{"compound": "amorphous Ga-Zn oxide (Ga:Zn = 1:2)", "system": "Zn atom (bonded to 5 O at 1.95 to 2.37 Å), defect-free, quenched sample 5", "method": "r2SCAN meta-GGA", "remark": "such values missed their lab check; a learned potential made the glass", "⁶⁷Zn C_Q [MHz]": 34.1, "asymmetry ηQ of the quadrupole coupling tensor": 0.61}
{"compound": "Ti3SiC2", "space_group": "P63/mmc, hexagonal", "system": "Pd_C defect", "method": "optB86b-vdW on r2SCAN geometries", "remark": "not checked against measurements", "solution energy of Pd relative to bulk Pd and diamond [eV]": 5.14}